DFT results

lone iron atom on a free-standing one-layer 1H-MoTe2 membrane with one missing Te atom in the top face was studied in RPBE on r²SCAN+rVV10 geometries (remark: not checked against measurements; assumes that the spin changes freely), where its barrier to pass through the sheet from where it lands (from above) equals 2.74 eV and its barrier to pass through the sheet from where it lands (from below) equals 0.05 eV.
lone hafnium atom on a free-standing one-layer 1H-MoS2 membrane with one missing S atom in the top face was studied in rev-vdW-DF2 on r²SCAN+rVV10 geometries (remark: not checked against measurements; from below, a trap on the path costs more to leave), where its barrier to pass through the sheet from where it lands (from above) equals 4.99 eV and its barrier to pass through the sheet from where it lands (from below) equals 1.51 eV.
one Cr atom on free-standing single-layer h-BN with one missing B atom, under 4% biaxial tensile strain was studied in rev-vdW-DF2 on r²SCAN+rVV10 geometries (remark: not checked against measurements; leaving the opening costs more), where its barrier to pass through the sheet from where it lands equals 0.61 eV.
Within RPBE on r²SCAN+rVV10 geometries, one copper atom on an unsupported 1T-phase ZrS2 monolayer with one sulfur vacancy on the upper side (remark: not checked against measurements) is found to have a barrier to pass through the sheet from where it lands (from above) of 1.55 eV and a barrier to pass through the sheet from where it lands (from below) of 1.41 eV.
Within HSE06+rVV10 on r²SCAN+rVV10 geometries, Ni single atom on free-standing 1L 1H-MoS2 with three S column vacancies about one ring (remark: not checked against measurements; assumes that the spin changes freely; leaving the opening costs more) is found to have a barrier to pass through the sheet from where it lands of 1.04 eV.
Within RPBE on r²SCAN+rVV10 geometries, one Au atom on an ideal, vacancy-free GaS ML membrane (freestanding) (remark: not checked against measurements; a trap on the path costs more to leave) is found to have a barrier to pass through the sheet from where it lands of 1.60 eV.
Within r²SCAN+rVV10, one Sc atom on free-standing monolayer h-BN with a single N vacancy (remark: not checked against measurements; a trap on the path costs more to leave) is found to have a barrier to pass through the sheet from where it lands (from above) of 2.70 eV and a barrier to pass through the sheet from where it lands (from below) of 2.70 eV.
Within RPBE on r²SCAN+rVV10 geometries, single Mn atom on free-standing monolayer 1H-WS2 with one S of the top layer substituted by O (remark: not checked against measurements; assumes that the spin changes freely) is found to have a barrier to pass through the sheet from where it lands (from above) of 3.49 eV and a barrier to pass through the sheet from where it lands (from below) of 3.12 eV.